First-principles data

crystal & symmetry & system & method & remark & result \\
\hline
gaseous SiCl3Br & - & name: bromotrichlorosilane & binary-encounter-Bethe (BEB) theory on G0W0 levels//ωB97X-D3(BJ) & this method missed its lab check & peak total electron-impact ionization cross section 16.5 Å² \\
α-cristobalite SiO2(101) with 4.9 single silanols per nm² & - & band of the Si-O stretch of O bonded to Hf and Si (mixed with the Hf-O stretch of O bonded to Hf and Si; one mode per cell) at the reacting site before the step O-HfCl3* + MeOH → O-HfCl2(OMe)* + HCl (earlier: HfCl4 binds at O-H and loses Cl as HCl), 1.6 nm² cell & PBEsol & not checked against measurements & infrared intensity (per cell, field normal to the surface) 330 km/mol \\
zinc-blende GaAs & F-43m & interstitial W, charge +2, spin 1, about C3v symmetry, nucleus: Ga with 4 As at 2.44 to 2.50 Å, 4.69 Å from the atom with the most spin, mean of 3 alike & HSE06 & the isotropic part lacks core polarization & principal ⁶⁹Ga hyperfine value (smallest in size) -8.23 MHz; principal ⁶⁹Ga hyperfine value (middle in size) -8.59 MHz; principal ⁶⁹Ga hyperfine value (largest in size) -9.90 MHz \\
2H-MoS2 & P63/mmc & vacancy of Mo next to interstitial H, 2H polytype, at the measured lattice, charge -3, Cs symmetry, local vibrational mode: the 2nd highest of 3, a bend or wag of H across its bond to S & r2SCAN & the structure may be metastable in r2SCAN & isotope shift of the harmonic wavenumber (D in place of the defect's H) -188.8 cm-1; harmonic H/D wavenumber ratio (D in place of the defect's H) 1.379; isotope shift of the harmonic wavenumber (³⁴S in place of ³²S at an S 1.35 Å from the defect's H) -0.7 cm-1 \\
fluorinated wurtzite ZnO(10-10) with 11.9 F per nm² & - & surface Zn atom (bonded to O and 2 F, and to Cl of the adsorbate; 1.3 Å below the adsorbate-free surface's top heavy atom) beside reacted SiCl4 (split into Cl3Si (on O) and Cl (on Zn)), surface coverage 0.75 nm⁻² & r²SCAN ΔSCF on r²SCAN+rVV10 geometries & its lab check passed, but had no case like this; the surface is metastable, as it has a lower form; other products may be lower & core-level Zn 2p3/2 binding-energy shift (relative to the substrate's own line) 0.78 eV; initial-state part of the Zn 2p3/2 shift (relative to the substrate's own line) 0.21 eV; final-state (screening) part of the Zn 2p3/2 shift (relative to the substrate's own line) 0.57 eV \\
4H-SiC & P6_3mc, hexagonal & tantalum substituting for carbon, 4H crystal with 1E20 cm-3 defects of charge +3, Ta shifted off the k-type C site as in a vacancy-interstitial complex, carrier-phonon scattering omitted, orientation-averaged & r²SCAN + T-matrix and Boltzmann transport & this method missed its lab check on dopants that give free carriers; the defect's scattering is probably a little low & reduction of the lattice thermal conductivity at 300 K 78 %; added thermal resistivity at 300 K 8.4 m K/kW \\
one He atom on free-standing monolayer 1H-WS2 with a vacancy of one W and three of its S neighbours (cut from the upper face) & - & - & HSE06-D3(BJ) on r²SCAN+rVV10 geometries & r2SCAN+rVV10 missed its lab check on the few such cases measured; the defect has reconstructed, with an atom moved to another site; partly strain, at r2SCAN+rVV10's lattice constant & energy relative to the free gas (at the transition state for passing through) 2.05 eV; barrier to pass through the sheet from its physisorption well on the upper side 2.08 eV \\
C & Fd-3m & Ir on C's site, charge +1, atom: C with 4 C at 1.51 to 1.56 Å and 1 Ir at 2.59 Å, 2.6 Å from the defect & HSE06 ΔSCF on r²SCAN geometries & such values missed their lab check; one k-point can split like atoms by about 0.3 eV & core-level C 1s binding-energy shift (relative to the perfect crystal) 0.86 eV \\
anatase TiO2:Sc,Sb (1 Sc and 1 Sb at Ti sites, 16-formula-unit cell) & - & lowest-energy config. found, stress = 0, SG Pm, ideal anatase axes a ≤ b & PBEsol & not checked against measurements & lattice constant a 3.789 Å; lattice constant b 3.793 Å; lattice constant c 9.658 Å; volume per formula unit 34.70 Å³ \\
ZnO, layered hexagonal, buckling suppressed by constraint, cation-site dopants Li (8.33%) and Al (8.33%) & - & stress-free, Zn40Li4Al4O48 SQS supercell, one configuration & HSE06 on r²SCAN+rVV10 geometries & not checked against measurements & energy relative to the wurtzite phase 86.8 meV per formula unit \\
gaseous ZnMe(OEt) & - & name: ethoxo(methyl)zinc & binary-encounter-Bethe (BEB) theory on Hartree-Fock orbitals with an ωB97M-V threshold & this method missed its lab check & peak total electron-impact ionization cross section 12.6 Å² \\
diamond-cubic Ge & - & boron on a lattice site neighboring nitrogen on a lattice site, at the measured lattice, charge 0, C3v symmetry, local vibrational mode: the 2nd highest of 3, 2-fold degenerate & r2SCAN & - & isotope shift of the harmonic wavenumber (¹⁵N in place of ¹⁴N at the defect's N) -17.0 cm-1 \\
HfO2 & Pca2_1, orthorhombic & strontium substituting for hafnium neighboring a vacancy on the oxygen sublattice, lowest-energy configuration for each charge state & r2SCAN & not checked against measurements & relaxation volume (charge -2, Fermi level at the valence band top) 11.0 Å³; relaxation volume (charge -2, Fermi level at the conduction band bottom) 7.4 Å³; slope of the formation energy with tensile biaxial strain in the (001) plane (charge -2, Fermi level at the valence band top) -186 meV/%; slope of the formation energy with tensile strain under uniaxial stress along [100] (charge -2, Fermi level at the valence band top) -21 meV/% \\
Cl adatom on W(211) & - & - & transition-state theory on r²SCAN+rVV10 with PBEsol's prefactor & this method missed its lab check on barriers; the program warned about an electronic state; the slab's magnetism may be an artefact & rate per path of hopping in the easiest direction (25 °C) 16000 s⁻¹; rate per path of hopping in the easiest direction (100 °C) 810000 s⁻¹; rate per path of hopping in the easiest direction (250 °C) 7.3e+07 s⁻¹; rate per path of hopping in the easiest direction (400 °C) 8.8e+08 s⁻¹ \\
reaction Si(OH)3-OSn(OH)3 + H2O assisted by H3PO4 (aqueous Si–O cleavage, Sn silicate cluster model) & - & associative pathway, 3 additional explicit waters, etchant concentration 1 mol/L & r²SCAN-D4/SMD//B3LYP-D4 & this method missed its lab check; the change with temperature is unreliable; the metal has fewer neighbors than in many solids, so may react far more easily than its film; the metal may hold too few waters; forms with a further bridge, which can be much lower, were left out & log10 of the Eyring rate per bond in s⁻¹ (80 °C, 1 mol/L of etchant) 1.4; log10 of the Eyring rate per bond in s⁻¹ (160 °C, 1 mol/L of etchant) 3.3 \\
NH2* on Si-terminated tetragonal WSi2(112) precovered with 14.5 Si*/nm² & - & 1.24 nm² surface supercell & RPBE//rev-vdW-DF2 & the same calculation in rev-vdW-DF2 missed its lab check on clean surfaces; the search may have missed a lower arrangement of the layer & formation energy (against NH3(g) and H2(g)) -0.59 eV; change in adsorption energy from the clean surface (positive if weaker) 0.18 eV \\
NbSi2 & P6_222, hexagonal & free-standing (0001) slab, 2.2 nm thick,, conduction along [11-20] at 300 K, 10 atomic planes thick & PBEsol + non-self-consistent spin-orbit coupling on rescaled r²SCAN geometries & not checked against measurements & ballistic conductance per width 10.3 G₀/nm; ballistic conductance per cross-sectional area 0.364 ×10¹⁵ S/m²; ratio to the bulk's ballistic conductance per area 1.01; ratio to the bulk's conductivity (at the same constant relaxation time) 0.690 \\
gaseous YCl2(NEt2) & - & name: dichloro(diethylamido)yttrium & binary-encounter-Bethe (BEB) theory on Hartree-Fock orbitals with an ωB97M-V threshold & not checked against measurements & peak total electron-impact ionization cross section 22.6 Å²; electron energy at the peak of the ionization cross section 74 eV \\
wurtzite ZnO with In on 12.5% of the cation sites and compensating vacancies on 6.25% of the cation sites & - & stress-free, one quasi-random Zn39In6O48 cell, uniform polarization reversal through the layered hexagonal structure & r2SCAN & the same calculation in r2SCAN+rVV10 missed its lab check; real films switch at far lower fields & intrinsic coercive field from the path's steepest slope (forward) 11.6 MV/cm; intrinsic coercive field from the path's steepest slope (backward) 7.7 MV/cm \\
c-BN & - & carbon substituting for boron neighboring carbon substituting for nitrogen, charge 0, C3v symmetry, atom: the other of the defect's two C, with 1 C and 3 N as neighbours & r2SCAN & - & on-site force constant (stiffest axis, with all other atoms held) 46.0 eV/Å²; on-site force constant (middle axis, with all other atoms held) 35.6 eV/Å²; on-site force constant (softest axis, with all other atoms held) 35.0 eV/Å² \\
titanium-doped 4H-SiC (P6_3mc) containing 3.0×10²¹ cm⁻³ of substitutional Ti_C (6.25% of that sublattice) & - & periodic array of neutral dopants, site beside 4 Si (quasi-cubic), at the undoped r2SCAN lattice, site symmetry m & r2SCAN & not checked against measurements; the structure may be peculiar to so small a cell & mean nearest-neighbor distance of Ti 2.333 Å; shortest nearest-neighbor distance of Ti 2.235 Å; longest nearest-neighbor distance of Ti 2.650 Å; displacement of Ti from the lattice site 1.12 Å; mean nearest-neighbor distance of the replaced atom in the undoped host 1.887 Å; mean linear lattice strain if the cell were freed 1.370 % \\
α-quartz GeO2 & - & tin substituting for germanium & DD-RSH-CAM & a further charge may be stable & highest stable charge 1 e \\
beta-Si3N4 & - & potassium substituting for silicon, defect charge -3, off-center K resembling an interstitial next to a vacancy, scattering by free carriers excluded, 1e20 defects per cm³, at 300 K within the RTA & r²SCAN + T-matrix and Boltzmann transport & this method missed its lab check on dopants that give free carriers; the defect's scattering is probably a little low; this method makes the pure crystal's conductivity far too high; rough, as a distortion around the defect is nearly unstable & phonon frequency (below which 50% of the heat is carried) 2.8 THz; phonon mean free path (below which 50% of the heat is carried) 320 nm \\
amorphous GeSe & - & reaction Ge-Ge + H2S → Ge-SH + H-Ge of one molecule with one Ge-Ge bond, at one 2.6 Å bond picked as typical, with the attacked Ge bonded to 3 Se and 1 Ge, and the leaving Ge to 2 Se and 1 Ge at angles of 94° and 103° to the bond & r²SCAN+rVV10 & this method missed its lab check on reaction energies; a learned potential made the glass; the attacked bond doesn't fully break & free energy of reaction (each gas at 1 bar, 25 °C) 1.94 eV; free energy of reaction (each gas at 1 bar, 400 °C) 2.56 eV; free energy of reaction (each gas at 1 bar, 900 °C) 3.34 eV \\